With r²SCAN+rVV10, we obtain for LaYNiS5 (C2/m) a theoretical density of 4.49 g cm⁻³, an energy above the convex hull of competing phases of 99 meV atom⁻¹ and an atomization energy per atom of 5.25 eV/atom.
Calculations on CdGaSbSe (Pmn21) with r²SCAN+rVV10 yield a theoretical density of 5.60 g cm⁻³ and an atomization energy per atom of 2.92 eV/atom.